First-principles data

| Compound | Space group | System | Method | Calculated band gap [eV] |
|---|---|---|---|---|
| HfSn3S2Se6 | P3m1 | - | PBE+D3(BJ) | 0.6 |
| CsSrBr₃ (cesium strontium bromide) | Pnma, No. 62 | -2.25% [010] uniaxial strain, lateral dimensions fixed | DFT-PBEsol | 4.6 |